DFT results

tetragonal Cu4PtRh in P4/mmm, (101) slab, film thickness 10.5 Å; SCAN+rVV10; DOS within ~0.2 eV of E_F: 0.737 states/eV per atom
HfZrBiSb in P-3m1, (11-20) surface, 6.2 Å film; HSE12s; DOS within ~0.2 eV of E_F: 0.435 states/eV per atom
Ta2MoS5Se in Cm, sheet, 1 layer; DFT (LDA); DOS within ~0.2 eV of E_F: 0.622 states/eV per atom
orthorhombic Ti2Zr2HfN5 in Immm; DFT-r2SCAN; DOS within ~0.2 eV of E_F: 0.403 states/eV per atom
tetragonal YLa2Mg in P4mm, (110) slab, film thickness 5.2 Å; r2SCAN+D3(BJ); DOS within ~0.2 eV of E_F: 1.536 states/eV per atom
monoclinic AgBaF6 in C2/m, (010) slab, film thickness 7.7 Å; r2SCAN+D3(BJ); DOS within ~0.2 eV of E_F: 0.367 states/eV per atom
rhombohedral Nb3N2 in R-3c; DFT (LDA); DOS within ~0.2 eV of E_F: 0.523 states/eV per atom
tetragonal Zn5Ag4 in I4/mmm, (100) slab, film thickness 16.5 Å; OFR2; DOS within ~0.2 eV of E_F: 0.308 states/eV per atom
tetragonal Ir5Ru in P4/mmm, (110) slab, film thickness 7.6 Å; DFT-PBEsol; DOS within ~0.2 eV of E_F: 1.303 states/eV per atom
monoclinic Nb3Ti2N5 in C2/m, (100) slab, film thickness 10.2 Å; DFT-PBEsol; DOS within ~0.2 eV of E_F: 0.407 states/eV per atom
Ag4Al7 in C2/m, (100) surface, 9.1 Å film; DFT-PBEsol; DOS within ~0.2 eV of E_F: 0.326 states/eV per atom
tetragonal La4Ba in I4/mmm, (101) slab, film thickness 7.3 Å; DFT-r2SCAN; DOS within ~0.2 eV of E_F: 1.686 states/eV per atom